First-principles data

| Compound | Symmetry | System | Functional | γ_surf [J/m^2] |
|---|---|---|---|---|
| Ge15PdSe8Te8 | P1, No. 1 | (11-1) surface | r²SCAN | 0.3 |
| BaO6W2 | C2/m, No. 12 | (13-2) surface | r²SCAN | 0.7 |
| Nb6Si5 | Ibam, No. 72 | (110) surface | r²SCAN | 2.1 |
| FeGaO4 | P21/c, No. 14 | (011) surface | r²SCAN | 1.0 |